DFT results

When the reaction MoO2(NH3)Cl* → MoO2Cl* + NH3* on Mo/N-terminated β-Mo2N(001) is calculated with harmonic transition-state theory on rev-vdW-DF2 (remark: this method missed its lab check on barriers; DFT didn't follow the whole path), the log10 k_fwd (s⁻¹) at 200 °C is 11.1, the log10 k_fwd (s⁻¹) at 300 °C is 11.3 and the log10 k_fwd (s⁻¹) at 400 °C is 11.5.
We ran harmonic transition-state theory on r²SCAN+rVV10//rev-vdW-DF2 on *SiCl3N(CH3)2 → *N(CH3)2 + *SiCl3 on the Si-terminated (112) facet of tetragonal-phase WSi2 (remark: the same calculation in rev-vdW-DF2 missed its lab check on barriers; only an estimate, as no saddle converged) and found that its log10 k_fwd (s⁻¹) at 200 °C is -1.6, its log10 k_fwd (s⁻¹) at 300 °C is 1.0, its log10 k_fwd (s⁻¹) at 400 °C is 2.8, its log₁₀(k_−1/s⁻¹), reverse step, per site with θ = 1 for each reacting adsorbate, T = 300 °C is -9.1 and its log10 of the reaction probability per incident gas molecule at 300 °C is -8.7.
When cyclo[CH2CH2CH2CH2CH2]* → cyclo[CH2CH2CH2CH2CH]* + H* on Mo(111) is calculated with harmonic transition-state theory on rev-vdW-DF2 (remark: this method missed its lab check on barriers), the log10 k_fwd (s⁻¹) at 200 °C is 9.5, the log10 k_fwd (s⁻¹) at 300 °C is 9.8, the log10 k_fwd (s⁻¹) at 400 °C is 10.1, the log₁₀(k_−1/s⁻¹), reverse step, per site with θ = 1 for each reacting adsorbate, T = 300 °C is 6.7 and the log10 of the reaction probability per incident gas molecule at 300 °C is -1.2.
When the dissociation of adsorbed BC into adsorbed B and C on the Si-terminated (10-12) surface of TaSi2 is calculated with harmonic transition-state theory on optB88-vdW//rev-vdW-DF2 (remark: the same calculation in rev-vdW-DF2 missed its lab check on barriers), the log10 k_fwd (s⁻¹) at 200 °C is -3.5, the log10 k_fwd (s⁻¹) at 300 °C is -0.6 and the log10 k_fwd (s⁻¹) at 400 °C is 1.4.
When SiHOC(CF3)(CHC(CF3)(O))* → hfac* + SiH* on Cu(111) (hfac: hexafluoroacetylacetonate) is calculated with harmonic transition-state theory on optB88-vdW//rev-vdW-DF2 (remark: the same calculation in rev-vdW-DF2 missed its lab check on barriers), the log10 k_fwd (s⁻¹) at 200 °C is 8.6, the log10 k_fwd (s⁻¹) at 300 °C is 9.5, the log10 k_fwd (s⁻¹) at 400 °C is 10.1 and the log₁₀(k_−1/s⁻¹), reverse step, per site with θ = 1 for each reacting adsorbate, T = 300 °C is 11.9.
We ran harmonic transition-state theory on r²SCAN+rVV10//rev-vdW-DF2 on the reaction Ru(CH3C(O)CHC(CH2)O)(acac)2* → Ru(acac)2* + CH3C(O)CHC(CH2)O* on Ru(0001) (acac: acetylacetonate) (remark: the same calculation in rev-vdW-DF2 missed its lab check on barriers; close to its periodic image, so may depend on the cell's size; the barrier may be too low, as DFT didn't follow the whole path) and found that its log10 k_fwd (s⁻¹) at 200 °C is 4.5, its log10 k_fwd (s⁻¹) at 300 °C is 6.1, its log10 k_fwd (s⁻¹) at 400 °C is 7.2 and its log₁₀(k_−1/s⁻¹), reverse step, per site with θ = 1 for each reacting adsorbate, T = 300 °C is 3.2.
When SiHI* → SiI* + H* on Co/Si-terminated CoSi(100) is calculated with harmonic transition-state theory on rev-vdW-DF2 (remark: this method missed its lab check on barriers; a bond is so stretched that an adsorbate may be little more than its pieces), the log10 k_fwd (s⁻¹) at 200 °C is 12.0, the log10 k_fwd (s⁻¹) at 300 °C is 12.2 and the log10 k_fwd (s⁻¹) at 400 °C is 12.3.
We ran harmonic transition-state theory on optB88-vdW//rev-vdW-DF2 on the decomposition of SiH3N(CH3)2* to N(CH3)2* + SiH3* on the Si-terminated (10-11) facet of hexagonal-phase MoSi2 (remark: the same calculation in rev-vdW-DF2 missed its lab check on barriers) and found that its log10 k_fwd (s⁻¹) at 200 °C is 6.3, its log10 k_fwd (s⁻¹) at 300 °C is 7.3, its log10 k_fwd (s⁻¹) at 400 °C is 8.0, its log₁₀(k_−1/s⁻¹), reverse step, per site with θ = 1 for each reacting adsorbate, T = 300 °C is 1.1 and its log10 of the reaction probability per incident gas molecule at 300 °C is -4.0.